- Cu3Pt (C2/m), -1.5% isotropic strain within the (100) plane: MACE-MPA-0 (machine-learned potential) energy relative to the unstrained cell 5.788 meV/atom, mean in-plane stress, positive in tension -4.928 GPa